{"compound": "lime (calcia)", "method": "AM05", "bulk modulus B [GPa]": 113, "expt.": "bulk modulus 112.5 GPa (adiabatic)"}
{"compound": "ruthenium dinitride", "space_group": "Pnnm", "method": "r²SCAN", "Debye temperature derived from elastic moduli [K]": 755.9}
{"compound": "BaSrFeRuO6", "space_group": "F-43m", "system": "1/1 superlattice", "method": "PBEsol+SOC", "remark": "not the ground state", "electronic density of states near the Fermi level (within about 0.4 eV) [states/eV per atom]": 0.646, "max. atomic spin moment ms [μB]": 3.728, "magnitude of the largest atomic orbital magnetic moment [μB]": 0.057}
{"compound": "ordered Si0.5Ge0.5SeS", "space_group": "P1", "system": "1/1 superlattice", "method": "rVV10", "electron band mass [m_0]": 0.77}
{"compound": "HfTiInGa", "space_group": "P4mm", "method": "PBEsol", "calculated energy band gap [eV]": 0.00}
{"compound": "Co2AlSi2", "space_group": "P-3m1", "method": "RPA@r2SCAN", "formation energy per atom [eV per atom]": -0.38}
{"compound": "MgZrCo2Ni2", "space_group": "P-4m2", "system": "2/2 superlattice", "method": "r²SCAN", "remark": "doubtful", "orbital magnetic moment μL of the most magnetic species [μB]": 0.073}
{"compound": "4H-GeC", "space_group": "P63mc", "method": "PET-OMat-S (machine-learned potential)", "volume [Å³ per atom]": 12.2}
{"compound": "Cu4Sn2BiSb", "space_group": "P-6m2", "system": "1 + 1 superlattice", "method": "MS2", "remark": "doubtful: it includes the strain energy of another functional's geometry", "formation energy per atom [eV per atom]": -0.02}
{"compound": "Nb2Co3Ge", "space_group": "P63/mmc", "method": "PBEsol", "formation energy per atom [eV per atom]": -0.39}
{"compound": "B19 TiAu", "method": "PBEsol", "formation energy per atom [eV per atom]": -0.44}
{"compound": "perovskite-type rubidium niobate", "space_group": "Amm2", "method": "HSE06", "formation energy per atom [eV per atom]": -2.57}
{"compound": "MoTaO4", "space_group": "P2/m", "method": "r2SCAN+rVV10", "net magnetization [Bohr magnetons per atom]": 0.50}
{"compound": "ZrCuGa", "space_group": "P63/mmc", "method": "LDA", "volume [Å³ per atom]": 15.7}
{"compound": "layered hexagonal MgMoN2", "method": "HSE06", "calculated energy band gap [eV]": 1.27}
{"compound": "TiGeO4", "space_group": "I41/a", "method": "MS2", "remark": "doubtful", "hole effective mass mh* harmonically averaged over directions [m_0]": 2.835}
{"compound": "Zr2PdAuGa2", "space_group": "P-6m2", "system": "1/1 superlattice", "method": "LDA (VWN)", "electronic density of states near the Fermi level (within about 0.4 eV) [states/eV per atom]": 0.662}
{"compound": "BaLaLuO2", "space_group": "P4/mmm", "system": "1 + 1 superlattice", "method": "BLYP", "remark": "doubtful: it includes the strain energy of another functional's geometry", "formation energy per atom [eV per atom]": -2.34}
{"compound": "MgMnW2O8", "space_group": "P2", "system": "1/1 superlattice", "method": "mTASK", "remark": "not the ground state", "max. atomic spin moment ms [μB]": 4.645}
{"compound": "1T-lithium titanium disulfide", "method": "r²SCAN", "electronic density of states near the Fermi level (within about 0.4 eV) [states/eV per atom]": 0.500}
{"compound": "ordered Rb0.5K0.5O", "space_group": "C2/m", "system": "2/2 superlattice", "method": "r²SCAN", "remark": "doubtful", "hole effective mass mh* harmonically averaged over directions [m_0]": 7.428}
{"compound": "LaAg2Al2", "space_group": "I4/mmm", "method": "PET-OMat-S (machine-learned potential)", "c44 [GPa]": 31.98, "νH": 0.343, "aggregate compressional wave velocity VP [km/s]": 4.179, "transverse wave speed cT in a polycrystalline solid [km/s]": 2.045, "Debye temperature derived from elastic moduli [K]": 245.0}
{"compound": "SnAsSe3", "system": "sheet, two layers, parallel, Se over a deeper Se", "method": "r2SCAN+D3(BJ)", "lattice parameter a [angstrom]": 3.849, "mean nearest-neighbour (NN) spacing [angstrom]": 2.702, "thickness t measured between outermost atomic centres [angstrom]": 16.09, "vertical separation of the two layer centers [angstrom]": 9.485}
{"compound": "CdTi2Si", "space_group": "R-3m", "method": "LDA", "electronic density of states near the Fermi level (within about 0.4 eV) [states/eV per atom]": 0.789}